| Crystal | Case | Theory | Result |
|---|---|---|---|
| Si(111), with one CH3 on each top Si atom | etch step (*Si)3Si(CH3) + H2O(g) → (*Si)3Si(OH) + CH4(g) (H2O replacing CH3), 1.15 nm² cell | r2SCAN+rVV10 | ΔE_ZPE for the barrier measured from the adsorbed state -0.07 eV; ΔZPE‡ (separated reactants → TS) -0.03 eV; ZPVE correction to the adsorption energy before reaction 0.03 eV; zero-point contribution to the reaction energy with reactants and products both at infinite separation 0.00 eV |
| Cl/α-cristobalite SiO2(101) at a coverage of 4.9 nm⁻² | etch step (*O)3SiCl + HF(g) → (*O)3SiF + HCl(g) (HF replacing Cl), 1.63 nm² cell | r2SCAN+rVV10 | zero-point vibrational energy (ZPVE) correction to the barrier height from the adsorbed state -0.06 eV; zero-point correction to the barrier measured from the separated reactants -0.01 eV; change in zero-point energy upon adsorption, before reaction 0.05 eV; ZPE contribution to the overall reaction energy (reactants and products both separated) -0.03 eV |